Computed values

Within RPA+ on HSE06's orbitals, nickel diffusing interstitially in rutile SnO2 (2+ charge state, unpaired electrons: 2) (remark: By the program's test, r2SCAN's top is a crossing of two electronic states, and not a smooth saddle; this method missed its lab check) is found to have a migration energy along the [0 0 1] direction of 0.81 eV.